DFT results

According to r²SCAN0, Hg4STeSe2 (Cm) (remark: doubtful: it includes the strain energy of another functional's geometry) has an energy relative to the composition-weighted average of Hg4SSe3 and Hg4STe3 in their Cm forms of 9.098 meV per atom.